Calculated properties

Formula & Case & Functional & Remark & Isotropic HFCC of magnesium-25 [MHz] & b(²⁵Mg) = (A∥ − a)/2 [MHz] \\
\hline
α-Al$_{2}$O$_{3}$ & Mg–Zr complex (Mg$_{\mathrm{Al}}$–Zr$_{\mathrm{Al}}$), charge +1, spin 1/2, about C1 symmetry, nucleus: Mg with 6 O at 1.89 to 2.37 Å, part of the defect, 2.37 Å from the atom with the most spin & HSE06 & the isotropic part lacks core polarization & 1.97 & -0.39 \\